With r2SCAN ΔSCF on r2SCAN+rVV10 geometries, we obtain for a surface Co atom (bonded to 9 Co, and to C and O of the adsorbate; level with the adsorbate-free surface's top heavy atom; one of 2 alike) beside intact adsorbed CoCp(CO)2 on bare Co(0001) (coverage 1.19 per nm²) (remark: its lab check passed, but had no case like this; about the mean of a spin-split line) a core-level Co 2p3/2 binding-energy shift (relative to the substrate's own line) of -0.02 eV, an initial-state part of the Co 2p3/2 shift (relative to the substrate's own line) of -0.09 eV and a final-state (screening) part of the Co 2p3/2 shift (relative to the substrate's own line) of 0.07 eV.
Calculations on a surface Co atom (bonded to 6 Si, and to O and W of the adsorbate; 0.5 Å below the adsorbate-free surface's top heavy atom) beside reacted WOCl4 (split into Cl2OW (on Co and Si), Cl (on Si) and Cl (on Co and Si)) on bare CoSi2(111), ending in a Si-Co-Si trilayer (coverage 0.91 per nm²) with PBEsol ΔSCF on r2SCAN+rVV10 geometries (remark: its lab check passed, but had no case like this; other products may be lower) yield a core-level Co 2p3/2 binding-energy shift (relative to the substrate's own line) of -0.20 eV.
Calculations on a Co atom (in C12H10Co2O6; bonded to 6 C and Co) of reacted dicobalt hexacarbonyl tert-butylacetylene (rearranged) on clean monoclinic ZrO₂(1̄11) slab (0.75 nm⁻² coverage) with HSE06 ΔSCF on r2SCAN+rVV10 geometries (remark: not checked against measurements; other products may be lower; less sure for a transition metal in a compound) yield a core-level Co 2p3/2 binding-energy shift (relative to Co bonded to 5 C and Co in gaseous CCTBA) of -0.36 eV.